DFT results

| compound | observed | theory | bulk modulus [GPa] |
|---|---|---|---|
| Nb2AlC MAX phase | bulk modulus 208 GPa (anvil cell compression) | r²SCAN | 185 |